Calculated properties

[r2SCAN+rVV10 on rescaled r2SCAN geometries] ZrSi2 in Cmcm, C trapped at a vacancy of Zr, C next to 3 Si and 1 Zr (remark: not checked against measurements): interstitial C–vacancy binding energy without zero-point correction (positive = attractive) = 1.24 eV, E_b(C–vacancy) for interstitial C (positive = bound, incl. r²SCAN ZPE) = 1.25 eV
[r2SCAN] tetragonal Ru2Al3 in I4/mmm, no. 139, carbon trapped by the ruthenium vacancy, C next to 4 Ru and 1 Al, one Al atom moved from its own site to a site of Ru (remark: not checked against measurements): interstitial C–vacancy binding energy without zero-point correction (positive = attractive) = 0.60 eV, ZPE-corrected binding energy of interstitial carbon to the vacancy (positive for attraction) = 0.62 eV